Simulation summary

Compound & Symmetry & System & Method & Remark & Result \\
\hline
Co$_{2}$CuPtNi$_{2}$Si$_{6}$ & Pc, monoclinic & 2 + 2 superlattice & r²SCAN & - & density 6.944 g/cm³; mean distance to the nearest neighbour 2.291 Å; lattice constant a 6.817 Å; lattice constant b 7.533 Å; lattice constant c 6.494 Å; β of the conventional cell 108.2 ° \\
SbRh$_{3}$ & Pm$\bar{3}$m, cubic & - & OFR2 & doubtful: the average over energy may be far from the value at the Fermi level itself, and can even change the other way & density of states within about 0.4 eV of the Fermi level 0.728 states/eV per atom \\
antiperovskite Lu$_{3}$AlC & Pm$\bar{3}$m, cubic & - & GGA-PBEsol & - & formation energy -0.48 eV per atom \\
KInSb & C2/m, monoclinic & - & TPSS & doubtful: it includes the strain energy of another functional's geometry & formation energy -0.35 eV per atom \\
AgAuO$_{2}$ & P2/m, monoclinic & 1 + 1 superlattice & sX-LDA & - & median energy of the optical transitions 2.728 eV \\
HfZrFe7 & C2/m & 2 + 2 superlattice & GGA-PBEsol & - & formation energy -0.20 eV per atom \\
K$_{2}$Na$_{2}$PoTe & P4/nmm, tetragonal & 2 + 2 superlattice & GGA-PBEsol & - & mean electron effective mass 0.18 electron masses \\
NiO2 & - & sheet & LDA & - & formation energy -0.99 eV per atom \\